Simulation summary

The reaction O-H* + Hf(MeCp)2Me2 → O-Hf(MeCp)Me2* + MeCpH (Hf(MeCp)2Me2 = dimethylbis(methylcyclopentadienyl)hafnium) on β-phase Si3N4(0001) covered by 6.0 OH and 6.0 NH per nm² (1.50 nm² surface unit cell, gas-phase pressure of 10 Pa) was studied in transition-state theory on ωB97M-V//r2SCAN+rVV10 (remark: r2SCAN+rVV10 missed its lab check on sticking probabilities; a lower path may exist; the slab has a lower form; with estimated vibrations), where its log10 of the rate constant of the reaction from the adsorbed state in s⁻¹ (250 °C) equals -5.0.
The reaction O-[C2H6ClSi]* + Hf(NMe2)4 → O-Hf(NMe2)3* + [C2H6ClSi]NMe2 (Hf(NMe2)4 = tetrakis(dimethylamido)hafnium) at a full inhibitor layer of dichlorodimethylsilane (bound by SiMe2Cl2 + H* → SiC2H6Cl* + HCl; 2.8 per nm²) on amorphous SiO2 with 4.1 OH per 100 Å² of surface (1.45 nm² surface unit cell, gas-phase pressure of 10 Pa) was studied in transition-state theory on rev-vdW-DF2//r2SCAN+rVV10 (remark: not checked against measurements; an unconfirmed saddle; one patch of a glass that a learned potential made; the slab has a lower form; with estimated vibrations), where its log10 of the rate constant of the reaction from the adsorbed state in s⁻¹ (250 °C) equals -17.0.
The reaction [C5H13O2Si]* + Ru(EtCp)2 → EtCp* + [C5H13O2Si]Ru(EtCp)* (Ru(EtCp)2 = bis(ethylcyclopentadienyl)ruthenium) at a full inhibitor layer of trimethoxy(propyl)silane (bound by Si(nPr)(OMe)3 + H* → SiC5H13O2* + CH4O; 2.5 per nm²) on amorphous HfO2 with 6.7 OH per 100 Å² of surface (1.19 nm² surface unit cell, gas-phase pressure of 10 Pa) was studied in transition-state theory on ωB97M-V//r2SCAN+rVV10 (remark: not checked against measurements; from a constrained structure, not a true saddle; one patch of a glass that a learned potential made; with estimated vibrations), where its log10 of the rate constant of the reaction from the adsorbed state in s⁻¹ (250 °C) equals -33.4.
Within transition-state theory on HSE06-D3(BJ)//r2SCAN+rVV10, the reaction BuNH2 → C4H10N* + H* (by N-H scission; BuNH2 = butylamine) on amorphous Al2O3 with 7.2 OH per 100 Å² of surface (1.11 nm² surface unit cell, gas-phase pressure of 10 Pa) (remark: r2SCAN+rVV10 missed its lab check on sticking probabilities; one patch of a glass that a learned potential made; the slab has a lower form; with estimated vibrations) is found to have a log10 of the rate constant of the reaction from the adsorbed state in s⁻¹ (250 °C) of -0.1.
Within transition-state theory on optB88-vdW//r2SCAN+rVV10, the reaction MoO2Cl2 → MoO2Cl* + Cl* at a full inhibitor layer of 3-hexyne (bound by hexyne → C6H9* + ½ H2; 3.4 per nm²) on clean W(110) surface (1.48 nm² surface unit cell, gas-phase pressure of 10 Pa) (remark: not checked against measurements; from a constrained structure, not a true saddle; the top may be a constrained point on the way into the layer; with estimated vibrations) is found to have a log10 of the rate constant of the reaction from the adsorbed state in s⁻¹ (400 °C) of 7.2.